crystal  symmetry  system  method  E_surf [J/m2]
Fe2NiPt(110)  Pmmm  6.3 Å thick film  GGA-PBEsol  2.22
In2Al5  R-3m  (11-20) surface, 4.6 Å film  GGA-PBE  0.60